First-principles data

| compound | space group | system | experiment | method | theoretical minimum direct energy gap [eV] |
|---|---|---|---|---|---|
| ordered CdS$_{0.5}$Se$_{0.5}$ (11$\bar{2}$0) | P3m1 | 6.3 Å thick | - | HSE06@PBE | 2.687 |
| La$_{2}$ScInO$_{6}$ | P2$_{1}$/c | - | - | GGA-PBEsol | 4.240 |
| monoclinic Ga$_{2}$O$_{3}$ (1 0 0) | - | 17.7 Å thick | bulk Ga2O3 (β, monoclinic, C2/m): smallest direct gap 4.76 eV | RPBE+D3 | 2.573 |
| ordered Sb$_{2}$Se$_{1.5}$Te$_{1.5}$ | Pm | isolated sheet, 3L | - | HSE06 hybrid DFT | 0.411 |